DFT results

[GFN1-xTB (tight binding)] SiSn (P-3m1, No. 164): bulk modulus = 56 GPa